Calculated properties

Compound & Space group & System & Functional & γ$_{surf}$ [J/m²] \\
\hline
MgSO$_{3}$ & #148 & (11$\bar{2}$0)-oriented surface & r²SCAN & 0.4 \\
Zn$_{2}$SeS & #115 & (210)-oriented surface & r²SCAN+rVV10 & 0.8 \\